Calculated properties

## Nb3Mo2 [I4/mmm], neutral Mo vacancy, 25-atom cell, Mo-rich
rev-vdW-DF2 results
remark: doubtful: it includes the strain energy of another functional's geometry
energy of formation: 3.11 eV

## rhombohedral RbInBiH [R3m], neutral bismuth antisite on the indium site, 32-atom cell, from the pure elements
HSE results
remark: doubtful: it includes the strain energy of another functional's geometry
energy of formation: 1.39 eV

## tetragonal TaFe2Al [P4/mmm], neutral tantalum antisite on the aluminum site, 32-atom cell, from the pure elements
r²SCAN results
energy of formation: 1.16 eV

## monoclinic NbW3S3Se5 [Pm], neutral sulfur-site vacancy (site 3 of 3), 24-atom cell, from the pure elements
MS-PBEl results
remark: doubtful: it includes the strain energy of another functional's geometry
energy of formation: 3.24 eV